At the GGA-PBE level, Ga3AsSb2 (space group Imm2) (-2.4% uniaxial strain along [100]) shows a V/N of 27.4 Å³ per atom.
At the GGA-PBEsol level, YScIn$_2$O$_6$ (space group No. 164) shows a conduction-band effective mass of 0.33 m0.
At the GGA-PBEsol level, Nb$_3$V$_3$S$_8$ (space group No. 6) (+1.2% biaxial strain in the (100) plane) shows a lattice parameter along the a axis of 9.218 angstrom, a b-axis length of 3.314 angstrom, a lattice parameter c of 9.390 angstrom, a density of 4.617 g cm⁻³, an average distance from each atom to its closest neighbor of 2.385 angstrom and a shortest S nearest-neighbour distance of 2.348 angstrom.
According to MACE-MPA-0 (machine-learned potential), WSiC$_2$ (space group No. 186) (-1.5% uniaxial strain along [0001]) has a strain energy of 1.281 meV per atom and a σ (uniaxial, tension positive) of -2.248 GPa.
At the rSCAN level, CdHgSSe (space group No. 156) shows a calculated E$_g$^dir of 0.219 eV.
At the GGA-PBEsol level, ordered In$_{0.5}$Ga$_{0.5}$N (space group No. 156) (-2% biaxial strain in the (0001) plane) shows an out-of-plane strain normal to (0001) of 1.185 %.
According to GGA-PBE, CdHgAsI (space group No. 160) has a V/N of 35.4 Å³ per atom.
At the AM05 level, H$_2$NbSbO$_6$ (space group No. 148) shows a conduction-band effective mass of 0.88 m0.
In the lab, Co (P63/mmc) shows a saturation moment per atom of 1.73 μB (bulk value). At the r²SCAN level, Co (space group No. 139) shows a net spin moment of 1.82 μ_B/atom.
According to GGA-PBE, Y$_2$GaInN$_4$ (space group No. 119) has a m$_h$* (harmonic average over directions) of 0.822 m0.
According to GGA-PBE, ordered NiGe$_{0.5}$Si$_{0.5}$ (space group No. 31) (-2% uniaxial strain along [100]) has a V/N of 12.9 Å³ per atom.
At the GGA-PBE level, CoPtPdNi (space group No. 65) (+1% uniaxial strain along [001]) shows a lattice parameter along the a axis of 7.464 angstrom, a b-axis length of 10.67 angstrom, a lattice parameter c of 2.710 angstrom, a density of 12.90 g cm⁻³, an average distance from each atom to its closest neighbor of 2.566 angstrom and a shortest Pd nearest-neighbour distance of 2.574 angstrom.
According to GGA-PBEsol, B2 CuZr (-1.5% biaxial strain in the (111) plane) has a density of states within about 0.2 eV of the Fermi energy of 1.298 states/eV per atom, a ⟨v$_F$⟩ of 3.136 10⁵ m/s, a spin polarization near E$_F$ of -4.60 %, a maximum spin magnetic moment on a single atom of 0.115 μ_B, a strain energy of 4.129 meV per atom and a mean biaxial stress (tension positive) of -2.941 GPa.
According to GGA-PBEsol, zinc-blende GeC (+2% biaxial strain in the (001) plane) has a strain energy of 10.10 meV per atom and a mean biaxial stress (tension positive) of 6.724 GPa.
At the PBE+D2 level, NiAsSe3 (space group C2/m) (-3.6% biaxial strain in the (001) plane) shows a density of states within about 0.2 eV of the Fermi energy of 0.619 states/eV per atom.
According to SCAN, Ti$_2$WMoSi$_4$ (space group No. 6) (+2% biaxial strain in the (001) plane) has a density of states within about 0.2 eV of the Fermi energy of 0.389 states/eV per atom.
According to GGA-PBE, ordered Mg$_{0.8}$Zn$_{0.2}$S (space group No. 12) has a frequency of the lowest Γ-point optical mode (negative values denote imaginary frequencies) of 78.75 cm⁻¹.
At the GGA-PBEsol level, Cs4ZnCl6 (space group Im-3m) (at 4.5 GPa) shows a frequency of the lowest Γ-point optical mode (negative values denote imaginary frequencies) of 13.12 cm⁻¹ and an average high-frequency dielectric constant of 2.842.
At the GLLB-SC level, ordered Sn$_{0.2}$Ge$_{0.8}$Te (space group No. 8) (+2.4% biaxial strain in the (001) plane) (remark: doubtful: the k-points may have missed a band edge, or a crossing of bands) shows a m$_h$* (harmonic average over directions) of 0.137 m0.
At the GGA-PBEsol level, tetrataenite (NiFe) (+1.6% uniaxial strain along [001], other dimensions held) (remark: without LO-TO splitting) shows a highest Γ-point phonon frequency of 286 cm⁻¹.
At the AM05 level, VCrB$_7$C (space group No. 6) (+2.25% biaxial strain in the (001) plane, other dimensions held) shows a density of states within about 0.2 eV of the Fermi energy of 0.138 states/eV per atom, a strain energy of 14.68 meV per atom and a mean biaxial stress (tension positive) of 13.83 GPa.
At the GGA-PBE level, RuFe (space group No. 65) (at 4 GPa) shows a net spin moment of 1.60 μ_B/atom.
At the PBE+SOC level, rutile GeO$_2$ (at 3 GPa) shows a m$_h$* (harmonic average over directions) of 1.304 m0.
At the r²SCAN level, HfTaCSi (space group No. 160) shows a heat of formation of -0.58 eV per atom.